First-principles data

compound	space group	system	method	remark	Seebeck coefficient α for a doping density of 1e+18/cm³ at 300 K [uV/K]	Seebeck coefficient α for a doping density of 1e+19/cm³ at 300 K [uV/K]	Seebeck coefficient α for a doping density of 1e+20/cm³ at 300 K [uV/K]
Ag2HgGeTe2S2	C2	electrons	r2SCAN + SOC	The undoped crystal's own electrons and holes change the coefficient by 10 μV/K or more up to 10¹⁸ per cm³ at 600 K and up to 10¹⁹ at 900 K, and the second set's often at heavier doping and lower temperature too. Those values hang on the gap, and on giving electrons and holes the same relaxation time. r2SCAN usually makes a gap too narrow. HSE06 gives these bands a gap of 0.75 eV	-215	-76	-54